Computed values

- ordered HfSeTe0.25S0.75 (P3m1): r2SCAN+D3(BJ) hole effective mass (harmonic mean over directions) 0.280 mₑ, largest normal-mode wavenumber at the simulation cell's Brillouin-zone center 301.2 1/cm, mixing energy relative to HfSeTe and HfSeS in the P3m1 structure 8.012 meV/atom
- Ag2MgSiS3Se (Cm): LDA (remark: doubtful) hole effective mass (harmonic mean over directions) 0.856 mₑ
- BiSb3Te4S2 (Pm): MGGAC hole effective mass (harmonic mean over directions) 0.173 mₑ
- Y2O2Te (P-3m1): r2SCAN hole effective mass (harmonic mean over directions) 0.390 mₑ
- Li2Ag2TiSe4 (C222): r2SCAN+rVV10 hole effective mass (harmonic mean over directions) 0.637 mₑ
- Al2AsP (R3m): PBEsol hole effective mass (harmonic mean over directions) 0.309 mₑ, Voigt–Reuss–Hill shear modulus 42.53 GPa, Hill-averaged Young's modulus 108.2 GPa, C11 144.3 GPa, C12 51.17 GPa
- SrSn2S3 (I4/mmm): r2SCAN hole effective mass (harmonic mean over directions) 0.093 mₑ, median energy of optical transitions 2.485 eV
- YNbO4 (P2/c): LDA hole effective mass (harmonic mean over directions) 1.743 mₑ
- BeCdZn2Se4 (Cm): r2SCAN hole effective mass (harmonic mean over directions) 0.351 mₑ
- Ca2TaN3 (C2/c): r2SCAN+D3(BJ)-ATM hole effective mass (harmonic mean over directions) 0.554 mₑ
- In2Sb2TeS3Se2 (Pm): SCAN+rVV10 hole effective mass (harmonic mean over directions) 0.489 mₑ
- CuAl2AsTe2 (I-4m2): r2SCAN hole effective mass (harmonic mean over directions) 0.313 mₑ
- InAsO4 (Cmcm): r2SCAN hole effective mass (harmonic mean over directions) 1.696 mₑ, Voigt–Reuss–Hill shear modulus 44.08 GPa, Hill-averaged Young's modulus 112.3 GPa, Poisson's ratio ν_H in the Hill approximation 0.274, longitudinal sound velocity v_l (polycrystalline) 5.150 km s⁻¹
- KAcSn2Se4 (I4/mmm): mBJ hole effective mass (harmonic mean over directions) 0.102 mₑ
- Pb5STe4 (R-3m): r2SCAN hole effective mass (harmonic mean over directions) 0.141 mₑ
- KAlPH (P63mc): PBEsol (remark: doubtful) hole effective mass (harmonic mean over directions) 2.145 mₑ
- SnZrICl5 (P1): r2SCAN (remark: doubtful: this method may have relaxed the cell to another structure than the given one) hole effective mass (harmonic mean over directions) 1.387 mₑ, largest normal-mode wavenumber at the simulation cell's Brillouin-zone center 350.8 1/cm
- GaAl2B2As5 (R3m): PBEsol hole effective mass (harmonic mean over directions) 0.170 mₑ
- Pd3PtAg2S6 (P-3m1): r2SCAN+SOC (remark: doubtful) hole effective mass (harmonic mean over directions) 0.908 mₑ
- Cs2AuH (R-3m): MS1 (remark: doubtful) hole effective mass (harmonic mean over directions) 0.840 mₑ
- Sr4SeSBr4 (C2/m): vdW-DF3-opt2 hole effective mass (harmonic mean over directions) 0.919 mₑ
- CsScCdI6 (P312): PBEsol (remark: doubtful) hole effective mass (harmonic mean over directions) 1.392 mₑ
- KNaLiAsS4 (I-4): r2SCAN hole effective mass (harmonic mean over directions) 1.857 mₑ, largest normal-mode wavenumber at the simulation cell's Brillouin-zone center 407.0 1/cm, mixing energy relative to KNa2AsS4 and KLi2AsS4 in the I-42m structure -9.525 meV/atom
- HgGaAlSeTe3 (P1): LAK hole effective mass (harmonic mean over directions) 0.319 mₑ
- GeSbSe3 (R-3): r2SCAN+rVV10 hole effective mass (harmonic mean over directions) 0.355 mₑ
- InAlO3 (R32): PBEsol (remark: doubtful) hole effective mass (harmonic mean over directions) 1.718 mₑ
- CaGeTe2 (R-3m): PBEsol hole effective mass (harmonic mean over directions) 0.792 mₑ, Voigt–Reuss–Hill shear modulus 29.63 GPa, Hill-averaged Young's modulus 73.39 GPa, C11 82.36 GPa, C12 19.88 GPa
- Sc2ZnGeO6 (R3): vdW-DF3-opt1 hole effective mass (harmonic mean over directions) 1.533 mₑ
- ordered K0.5Na0.5NbO3 (R3m): BLYP (remark: doubtful) hole effective mass (harmonic mean over directions) 1.704 mₑ
- BeZn3S4 (P3m1): vdW-DF3-opt2 hole effective mass (harmonic mean over directions) 0.480 mₑ
- ordered AgBS0.5Se1.5 (C2): r2SCAN+D3(BJ)-ATM (remark: doubtful) hole effective mass (harmonic mean over directions) 0.367 mₑ
- KTlO2 (P-3m1): PBEsol hole effective mass (harmonic mean over directions) 1.110 mₑ, Voigt–Reuss–Hill shear modulus 29.39 GPa, Hill-averaged Young's modulus 78.30 GPa, C11 143.1 GPa, C12 65.11 GPa